First-principles data

compound & space group & case & method & result \\
\hline
Ba3Au & Pnma & 197Au Mössbauer spectrum & DFT (r2SCAN) & Au Mössbauer ΔEQ 2.14 mm/s; electric field gradient Vzz at Au 20.1 ×10²¹ V/m²; (Vxx − Vyy)/Vzz at the Au site 0.20 \\
Ni2AuAl3 & P4/mmm & 197Au Mössbauer spectrum & DFT (r2SCAN) & Au Mössbauer ΔEQ 0.38 mm/s; electric field gradient Vzz at Au 3.59 ×10²¹ V/m²; (Vxx − Vyy)/Vzz at the Au site 0.00 \\
hexagonal Ir6In5B2 & P-62m, #189 & iridium-193 Mössbauer spectra & DFT (r2SCAN) & Ir Mössbauer ΔEQ -4.73 mm/s; electric field gradient Vzz at Ir -28.0 ×10²¹ V/m²; (Vxx − Vyy)/Vzz at the Ir site 0.77 \\
hexagonal Co3Ir & P-6m2, #187 & iridium-193 Mössbauer spectra & DFT (r2SCAN) & Ir Mössbauer ΔEQ 0.38 mm/s; electric field gradient Vzz at Ir 2.48 ×10²¹ V/m²; (Vxx − Vyy)/Vzz at the Ir site 0.00 \\